First-principles data

* baddeleyite-type HfO2, technetium dopant on a hafnium site, charge 0, spin 3/2, about C1 symmetry, nucleus: Tc with 6 O at 1.93 to 2.16 Å, part of the defect and with the most spin: PBEsol on HSE06 geometries (remark: not checked against measurements) quadrupole coupling eQVzz/h of ⁹⁹Tc -8.32 MHz